gaseous WCl5(C2H4)⁻, triplet, anion of: pentachloro(ethylene)tungsten
functional: PBE0-D3(BJ)//ωB97X-D3(BJ)
remark: the singlet is spin-contaminated, so the true gap may differ much
electronic energy of the singlet relative to the triplet: 0.15 eV

gaseous ZrBr⁺, triplet, cation of: zirconium monobromide
functional: PBE0-D3(BJ)//ωB97X-D3(BJ)
remark: the singlet is spin-contaminated, so the true gap is probably about twice this
electronic energy of the singlet relative to the triplet: 0.22 eV

gaseous SeCl⁺, triplet, cation of: selenium monochloride
functional: r2SCAN-D4//ωB97X-D3(BJ)
remark: the singlet is spin-contaminated, so the true gap is probably about twice this
electronic energy of the singlet relative to the triplet: 0.31 eV

gaseous MoSF⁺, triplet, cation of: fluorosulfidomolybdenum
functional: PBE0-D3(BJ)//ωB97X-D3(BJ)
remark: the singlet is spin-contaminated, so the true gap is probably about twice this
electronic energy of the singlet relative to the triplet: 0.38 eV